Calculated properties

RPBE on rescaled r2SCAN geometries predicts that Ar at a vacancy trap on the Pt sublattice of platinum dialuminide (Fm-3m) (remark: not checked against measurements; the lowest interstitial has a host atom off its site, which may take a high barrier to reach; in the undisturbed crystal it would dissolve less, bind to vacancies much more strongly and perhaps move faster) has a log₁₀(N_vac/N_host) for a trapped Ar fraction of 0.5 at T = 100 °C of -26.5, a log₁₀(N_vac/N_host) for a trapped Ar fraction of 0.5 at T = 400 °C of -14.6 and a log₁₀(N_vac/N_host) for a trapped Ar fraction of 0.5 at T = 800 °C of -9.1.
PBEsol on rescaled r2SCAN geometries predicts that Ar at a vacancy trap on the Ti sublattice of titanium aluminide (P4/mmm) (remark: not checked against measurements; run without spin, though r2SCAN would give the crystal moments) has a log₁₀(N_vac/N_host) for a trapped Ar fraction of 0.5 at T = 100 °C of -53.4, a log₁₀(N_vac/N_host) for a trapped Ar fraction of 0.5 at T = 400 °C of -30.0 and a log₁₀(N_vac/N_host) for a trapped Ar fraction of 0.5 at T = 800 °C of -19.2.